{"compound": "Al solute at a Σ7 (111) twist boundary in fcc Cu", "system": "1 solute atom per 1.16 nm²", "method": "r²SCAN", "remark": "this method missed its lab check", "segregation energy at the most stable site, relative to a substitutional site in bulk Cu (negative = favorable segregation) [eV]": -0.08}